Q: What does HSE06 on r2SCAN geometries give for a Ga atom (bonded to 4 O; 3.22 Å from the defect) at interstitial H (charge -1; as H on metal; nearest metals Ga at 1.7 Å, Zn at 1.7 Å, Zn at 2.8 Å, Ga at 3.1 Å and Zn at 3.2 Å) in amorphous InGaZnO4 (remark: such values missed their lab check; a learned potential made the glass; usually not the lowest form at this charge)?
A: The quadrupole coupling C_Q of ⁷¹Ga is 13.1 MHz.